Crystal & Symmetry & Case & Theory & Remark & Result \\
\hline
SnMoO4 (110) surface & #109 & 4.7 Å film & N12 & not the ground state & maximum local spin moment 0.000 Bohr magnetons \\
Sc4SnC2Se & #187 & - & DFT-r2SCAN & - & D(E) averaged from about 0.2 eV below to about 0.2 eV above EF 0.203 states/eV per atom \\
Co7Al & #225 & iridium on the cobalt site (next to 12 Co), 1 in 28 & DFT-r2SCAN & - & D(E) averaged from about 0.4 eV below to about 0.4 eV above EF 0.716 states/eV per atom; spin polarisation of the electronic states near the Fermi level -50.96 %; total spin magnetic moment of the cell 44.81 Bohr magnetons; maximum local spin moment 1.828 Bohr magnetons \\
La4CoCl5 & C2/m & (100) surface, 16.0 Å film & OFR2 & doubtful: it includes the strain energy of another functional's geometry & surface formation energy 0.12 J m⁻² \\
DyNbO4 & #15 & - & DFT-r2SCAN & - & ΔEf -3.42 eV atom⁻¹ \\
FePt3Ga & #15 & - & DFT-HSE06 & - & computed E_gap 0.00 eV \\
Sn3SiO8 & #71 & - & DFT-PBEsol & - & harmonic average of the effective mass of holes over crystal directions 1.377 m₀; G_Hill 90.58 GPa; isotropic Young's modulus in the Voigt–Reuss–Hill (VRH) scheme 236.8 GPa; frequency of the highest optical mode at Γ in the computed cell 797.2 1/cm; energy relative to the composition-weighted average of SiO2 and SnO2 in their P42/mnm forms 85.96 meV atom⁻¹; Poisson's ratio (Voigt–Reuss–Hill average) 0.307 \\
FeIrO4 & #109 & gallium on the iron site, 1 in 4 & r2SCAN+rVV10 & - & D(E) averaged from about 0.4 eV below to about 0.4 eV above EF 0.402 states/eV per atom; spin polarisation of the electronic states near the Fermi level 4.83 %; maximum local spin moment 3.862 Bohr magnetons \\
Zr2PdSe6 (001) surface & #12 & 10.1 Å film & DFT-r2SCAN & - & electron work function 6.34 eV \\
beta-HgS & #216 & cobalt on the mercury site, 1 in 16 & DFT-HSE06 & doubtful: it includes the strain energy of another functional's geometry & ΔE_sub -1.26 eV \\
WAl & Fd-3m & (001) surface, 10.9 Å film & DFT (LDA) & doubtful: it includes the strain energy of another functional's geometry & surface formation energy 2.95 J m⁻² \\
In3GaAl4Sb8 & #6 & - & MACE-MPA-0 (machine-learned potential) & - & ΔEf -0.14 eV atom⁻¹ \\
TiRh2Ni & #123 & - & PET-OMat-S (machine-learned potential) & - & cell volume per atom 13.4 Å³ per atom \\
RaAg2SnS4 & I222 & - & DFT-PBEsol & - & computed min. direct gap 0.831 eV \\
Y5S7 & C2/m & P substituting for S (site 2 of 4), 1 in 21 & r2SCAN+rVV10 & - & D(E) averaged from about 0.4 eV below to about 0.4 eV above EF 0.124 states/eV per atom \\
Ca3AlO & #221 & - & DFT-PBEsol & - & cell volume per atom 22.0 Å³ per atom \\
YNpSb2 & #123 & - & PET-OMat-S (machine-learned potential) & - & elastic stiffness c44 15.80 GPa; Poisson's ratio (Voigt–Reuss–Hill average) 0.280 \\
Sr2Mg5Si3 & #99 & neutral silicon-site vacancy (site 2 of 3), 30-atom cell & DFT-PBEsol & - & D(E) averaged from about 0.4 eV below to about 0.4 eV above EF 0.300 states/eV per atom \\
MgCd3ZnTe5 (11-20) surface & #160 & 9.0 Å film & DFT-PBEsol & - & E_vac − E_CBM 3.73 eV \\
ScIn7N8 & C2/m & O substituting for N (site 1 of 4), 1 in 16 & DFT-HSE06 & doubtful: it includes the strain energy of another functional's geometry & ΔE_sub -2.08 eV \\
SrCa4Ag2 & P21/m & (100) surface, 7.7 Å film & r2SCAN+SOC & - & electron work function 3.00 eV \\
NiCuAl4 & #164 & - & HSE03 & - & D(E) averaged from about 0.2 eV below to about 0.2 eV above EF 0.272 states/eV per atom \\
Ba5SnS6 (010) surface & #12 & 6.6 Å film & DFT-HSE06 & - & computed min. direct gap 1.930 eV \\
Mn2SCl2 & #12 & neutral sulfur-site vacancy, 30-atom cell & r2SCAN+rVV10 & - & total spin magnetic moment of the cell 0.000 Bohr magnetons; maximum local spin moment 4.464 Bohr magnetons \\